monoclinic hafnium dioxide, complex of an interstitial H atom and an interstitial N atom, M_tot = 1 μ_B at q = +3, M_tot = 0 μ_B at q = +2, metastable state at q = +2 / hybrid DFT (HSE06) (remark: the pair isn't bound at some charges; such values missed their lab check) / emission FWHM at 0 K for electron capture in charge state +3: 0.48 eV